Simulation summary

HSE06@PBE gives Sn2GeSi3N8 (C2) (under biaxial strain of +1.6% in the (001) plane) a theoretical E_gap of 2.86 eV.
DFT (LDA) gives Cd6S3Se2Te (P31m) (+1.5% [1-100] uniaxial strain) a theoretical E_gap of 0.35 eV.
rSCAN predicts that In2Al3PSb4 (R3m) has a theoretical E_gap of 0.00 eV.
DFT (PBEsol) gives Y2ScInN4 (R3m) (+0.75% [1-100]/[0001] shear strain) a theoretical E_gap of 0.77 eV.
MS2 predicts that NbSi7C8 (P3m1) has a theoretical E_gap of 0.00 eV.
PBE+U predicts that Pb3ZrTi2O9 (P4mm) (+2.25% biaxial strain in the (001) plane, other dimensions held) has a theoretical E_gap of 2.38 eV.
DFT (PBEsol) predicts that Al2Cu (P-3m1) (under biaxial strain of +2% in the (0001) plane) has a theoretical E_gap of 0.00 eV. As measured, unstrained Al2Cu (Al2Cu type, I4/mcm) has a band gap of 0 eV (a metal, no gap).
revTPSS gives MoAg (Cmmm) (-1.5% [100] uniaxial strain) a theoretical E_gap of 0.00 eV.
HSE03 predicts that Cs2AgYCl6 (Fm-3m) has a theoretical E_gap of 5.18 eV.
DFT (r2SCAN) gives CoCu3Al5 (P2/m) (external pressure of 6 GPa) a theoretical E_gap of 0.00 eV.
DFT (LDA) predicts that ordered In0.5Ga0.5Se (I222) (-0.5% [010] uniaxial strain) has a theoretical E_gap of 0.00 eV.
hybrid DFT (HSE06) predicts that zinc blende Si0.5Ge0.5 has a theoretical E_gap of 1.19 eV. In experiments on Si0.5Ge0.5 (alloy, amorphous), the optical gap is 1.45 eV (film, hydrogenated a-Si,Ge:H, about 50 at.% Ge, glow discharge, Tauc plot).